DFT results

[r²SCAN+rVV10] clean TiN(100), Cl atom (bonded to In, and to Ti of the surface; one of 3 alike) of intact adsorbed InCl3, areal coverage of 0.86 per square nanometer (remark: partly dissociated, with a bond stretched by over 18%): bond length d(Cl-In) = 2.82 Å, distance from adsorbate Cl to the bonded surface Ti atom = 2.45 Å, Δz above the uppermost heavy atom of the adsorbate-free surface = 2.4 Å